DFT results

A Zn atom (neighbours O at 1.88 and 1.89 Å; nearest metal Zn at 2.48 Å; 2.3 Å from the defect) with the most spin in its sphere at an O vacancy (charge +1; the missing O was bonded to 1 In and 3 Zn; nearest metals Zn at 1.7 Å, Zn at 2.3 Å, Zn at 2.4 Å, In at 2.6 Å and Zn at 3.3 Å) in amorphous In-Zn oxide (In:Zn = 1:5) was studied in r²SCAN (remark: not checked against measurements; a learned potential made the glass; the isotropic part lacks core polarization; this form is never the stable one in HSE06), where its Fermi contact term a_iso for ⁶⁷Zn equals 321 MHz, its principal ⁶⁷Zn hyperfine coupling constant of smallest magnitude equals 310 MHz, its intermediate-magnitude principal value of the ⁶⁷Zn hyperfine tensor equals 315 MHz and its ⁶⁷Zn hyperfine principal value (largest in magnitude) equals 340 MHz.